DFT results

Mn migration by the interstitial mechanism in In2O3 (bixbyite, charge +3, unpaired electrons: 4) was studied in r2SCAN (remark: r2SCAN's barrier changed by +0.40 eV from the smaller supercell to the larger, so it may not be converged in the cell's size; this method missed its lab check), where its three-dimensional diffusion barrier equals 0.82 eV.

Within HSE06, a cadmium vacancy defect in CdSiAsP (#9) (remark: further charges may be stable) is found to have a (2+/3+) CTL above the VBM of 0.05 eV, a (2+/3+) CTL below the CBM of 1.77 eV, a (-/2+) CTL above the VBM of 0.11 eV, a (-/2+) CTL below the CBM of 1.71 eV, a (2-/-) CTL above the VBM of 0.40 eV and a (2-/-) CTL below the CBM of 1.42 eV.